| crystal | space group | case | functional | remark | result |
|---|---|---|---|---|---|
| OH on Cu(100)-c(2×2)-Cl (0.5 ML Cl in fourfold hollows) | - | adsorbed without dissociation, 0.99/nm² | rev-vdW-DF2 | - | shortest bond length between an O atom of the adsorbate and an Cu atom of the surface 2.07 Å |
| zinc blende indium phosphide | - | complex of the P vacancy and a S-for-P substitution, minimum-energy geometry along the jump path | GGA-PBEsol | the pair may not be bound; the same calculation in r2SCAN missed its lab check | defect relaxation volume in charge state +2 at E$_{F}$ = E$_{VBM}$ -5.3 Å3; defect relaxation volume in charge state +2 at E$_{F}$ = E$_{CBM}$ 20.4 Å3 |
| intermediate in the aqueous cleavage of the Ge-Ge bond of GeH(GeH3)(OH)-GeH3 (a cluster model of germanium) by water (helped by H3PO4) | - | 3 further explicit waters, etchant at 1 mol/L, direct path with no adduct; at this point: with the bond broken and a new group on the center | B3LYP-D4/C-PCM | - | internuclear distance of the scissile Ge–Ge bond to the leaving group 7.982 Å |
| AlN(10-10), with one OH on each top Al and one H on each top N | - | Si atom (bonded to 2 H and 2 Cl, and to O of the surface) of intact adsorbed SiH2Cl2, coverage 1.08 per nm² | r²SCAN ΔSCF on r²SCAN+rVV10 geometries | its lab check passed, but had no case like this; the surface is metastable, as it has a lower form | Si 2p3/2 BE (vs. E$_{vac}$ of the adsorbate-free surface, one-point calibration to experiment) 106.89 eV |
| TiSi$_{2}$O$_{6}$ in the amorphous state | - | one NH3 molecule, most stable location in one simulation box, center-to-nearest-atom distance in undisturbed glass: 2.42 Å, shortest contact: H···O 2.17 Å | r²SCAN on r²SCAN+rVV10 geometries | not checked against measurements; a learned potential made the glass; bonds of the glass change | solution energy (relative to the free gas, negative if bound) -1.01 eV |
| gas-phase formation of W(CH$_{3}$)$_{4}$Cl$_{2}$ and Al(CH$_{3}$)$_{2}$Cl from W(CH$_{3}$)$_{3}$Cl$_{3}$ and Al(CH$_{3}$)$_{3}$ via ligand exchange | - | - | ωB97X-D3(BJ) | - | distance between the newly bonded W and C atoms in the first product 2.16 Å; Mayer bond order of the new W-C bond in the first product 1.04; net atomic charge of W in the first product by Hirshfeld partitioning 0.61 e; distance between the newly bonded Al and Cl atoms in the second product 2.11 Å; Mayer bond order (MBO) of the newly formed Al–Cl bond in the second product 1.14; Al Hirshfeld charge (product 2) 0.58 e |
| 4H-silicon carbide | - | Os-for-Si substitution, 4H polytype, charge +2, spin 1, on the quasi-cubic site of Si, about C3v symmetry, nucleus: C with 3 Si at 1.92 to 1.94 Å and 1 Os at 1.94 Å, 1.94 Å from the atom with the most spin, mean of 3 alike | r²SCAN on HSE06 geometries | - | spin density integrated over the atom's Voronoi cell 0.075 electrons |
| an extra O atom in amorphous W36Si14N50 | - | mean over cells, most stable site half filled in equilibrium with ideal triplet O2 gas | r²SCAN | not checked against measurements; a learned potential made the glass | log₁₀[p$_{gas}$(25 °C)/bar] -137.6; log₁₀[p$_{gas}$(100 °C)/bar] -108.0; log₁₀[p$_{gas}$(400 °C)/bar] -55.6 |
| bixbyite In2O3 | Ia-3 | Zn on In's site next to Zn on In's site, charge -1, spin 1/2, on the In site with 6 O at a mean 2.18 Å and the In site with 6 O at a mean 2.19 Å, about C1 symmetry, nucleus: In with 6 O at 2.14 to 2.25 Å, 2.25 Å from the atom with the most spin | HSE06 | this charge is never the stable one | e²Qq/h of ¹¹⁵In -60.0 MHz; EFG asymmetry parameter η 0.84; spin density integrated over the atom's Voronoi cell -0.009 electrons; s-orbital spin population in the atom's PAW sphere -0.007 electrons; p-orbital spin population in the atom's PAW sphere -0.007 electrons; d contribution to the site's PAW-sphere spin magnetisation 0.002 electrons |
| aqueous conversion of [Ga(C5H10NO2S)(H2O)4]²⁺ (octahedral, singlet, ligand bound by 1 amine N and 1 carboxyl O) to [Ga(C5H10NO2S)(H2O)3]²⁺ (octahedral, singlet, ligand bound by 1 amine N, 1 carboxyl O and 1 thioether S) | - | balanced by liquid water; ligand, in any protonation state: L-methioninate | ωB97M-V/SMD//B3LYP-D4 with no outer waters | not checked against measurements | standard-state Gibbs free energy change (25 °C) 2.8 kJ/mol |
| Ni$_{2}$Al$_{3}$ | P$\bar{3}$m1 | P trapped at a vacancy of Ni | r²SCAN | not checked against measurements | base-10 logarithm of the number of vacancies per host atom needed to bind half of the phosphorus atoms at 100 °C -14.1; base-10 logarithm of the number of vacancies per host atom needed to bind half of the phosphorus atoms at 400 °C -8.0; base-10 logarithm of the number of vacancies per host atom needed to bind half of the phosphorus atoms at 800 °C -5.1 |
| adsorbed platinum cluster of 2 atoms on clean RuO$_{2}$(110) | - | most favorable adsorption geometry found, cluster unreacted with the surface | GGA-PBEsol | the same calculation in r2SCAN+rVV10 missed its lab check; the slab's magnetism may be an artefact | E$_{b}$ = [n E$_{adatom}$/slab − E$_{cluster}$/slab − (n − 1) E$_{slab}$]/n 0.83 eV; dissociation energy for loss of one atom as an isolated adatom 1.66 eV; E$_{f}$/atom, referenced to the bulk metal 1.91 eV |